First-principles data

When trigonal AlGa<sub>2</sub>P<sub>3</sub> (space group P3m1, no. 156) is calculated with MACE-MPA-0 (machine-learned potential), the shear modulus (Hill average) is 41.79 GPa, the Young's modulus (Hill average) is 107.7 GPa, the elastic constant C11 is 149.6 GPa, the elastic constant C12 is 58.91 GPa, the elastic constant C13 is 47.72 GPa and the elastic constant C33 is 156.2 GPa.